According to SOGGA, hexagonal Sc4InAl (P-6m2) has an average DOS within approximately ±0.2 eV of the Fermi level of 1.359 states/eV per atom.
At the HISS level, the (10-10) surface of La2Fe3 (P-3m1) (3.5 Å film) shows an average DOS within approximately ±0.2 eV of the Fermi level of 0.348 states/eV per atom, a spin polarization near the Fermi level of -15.69 % and a maximum local spin moment of 2.761 μB.
According to HSE06, the cubic CuPtSb (110) surface (F-43m) (film 12.9 angstroms in thickness) has an average DOS within approximately ±0.2 eV of the Fermi level of 0.362 states/eV per atom.
According to HSE06, the (010) surface of RhPtGe2 (Pmn21) (11.1 Å film) has an average DOS within approximately ±0.2 eV of the Fermi level of 0.438 states/eV per atom.
At the vdW-DF3-opt2 level, the (110) surface of TaMoNiAl (F-43m) (8.7 Å film) shows an average DOS within approximately ±0.2 eV of the Fermi level of 0.794 states/eV per atom.
According to r2SCAN, the (10-11) surface of Co3Ni2 (R-3m) (8.5 Å film) has an average DOS within approximately ±0.2 eV of the Fermi level of 0.861 states/eV per atom, a spin polarization near the Fermi level of -66.38 % and a maximum local spin moment of 2.044 μB.
According to HISS, the orthorhombic EuIrSn2 (001) surface (Cmcm) (film 3.7 angstroms in thickness) has an average DOS within approximately ±0.2 eV of the Fermi level of 0.491 states/eV per atom, a spin polarization near the Fermi level of 29.82 % and a maximum local spin moment of 6.951 μB.
According to PBEsol, the rhombohedral NiCuF6 (11-20) surface (R-3) (film 12.2 angstroms in thickness) has an average DOS within approximately ±0.2 eV of the Fermi level of 0.388 states/eV per atom, a spin polarization near the Fermi level of -86.66 % and a maximum local spin moment of 1.803 μB.
According to LDA, the hexagonal VAu3 (0001) surface (P6_3/mmc) (film 9.2 angstroms in thickness) (remark: not the ground state) has an average DOS within approximately ±0.2 eV of the Fermi level of 1.144 states/eV per atom, a spin polarization near the Fermi level of 67.04 % and a maximum local spin moment of 2.255 μB.
According to HSE06, a thin (110)-oriented layer of YAuCuIn (thickness of about 10 Å, with substitution of the outermost Au by Ag) has an average DOS within approximately ±0.2 eV of the Fermi level of 0.494 states/eV per atom.
At the PBEsol level, the tetragonal V4WIr5 (110) surface (P4/mmm) (film 3.9 angstroms in thickness) (remark: doubtful) shows an average DOS within approximately ±0.2 eV of the Fermi level of 1.270 states/eV per atom.
At the r2SCAN+rVV10 level, CoNi3Al3 (Imm2) shows an average DOS within approximately ±0.2 eV of the Fermi level of 0.605 states/eV per atom, a spin polarization near the Fermi level of -24.68 % and a maximum local spin moment of 1.629 μB.